| crystal | system | theory | remark | result |
|---|---|---|---|---|
| clean strained Si(001)-(2×1), ε_∥ = +1.5% | reaction As (adatom) + Si (top layer) → As (top layer) + Si (adatom) (an adatom's exchange into the top layer), cell cross-section 2.44 nm² parallel to the surface | r²SCAN+rVV10 | not checked against measurements; a bare dimer is flat rather than buckled in some state; on this stretched face a flat dimer may be lower | reaction energy -0.35 eV |
| N-doped monoclinic HfO₂ (P21/c) with N on 3.12% of anion sites and charge-compensating vacancies on 1.56% of O sites | Hf₃₂O₆₁N₂ supercell, cell shape and volume relaxed to zero stress | r²SCAN+rVV10 | - | lattice parameter β of the monoclinic cell 99.4 deg; cell volume divided by the number of cation sites 34.36 Å3 |